First-principles data

[SevenNet-l3i5 (machine-learned potential)] Mg2SnZnO4 in Cmmm, No. 65 (remark: doubtful: the cell and its end members may not have kept one structure): formation energy referenced to the Cmmm phases of Mg3ZnO4 and Sn3ZnO4 = 159.5 meV/atom